crystal & system & functional & spin population summed over all Be atoms [electrons] & spin population summed over all C atoms [electrons] & spin population summed over all N atoms [electrons] \\
\hline
cubic diamond (C) & substitutional nitrogen complexed with substitutional beryllium, charge state 0, total spin 1/2, point group approx. Cs & PBEsol on HSE06 geometries & 0.11 & 0.89 & 0.00 \\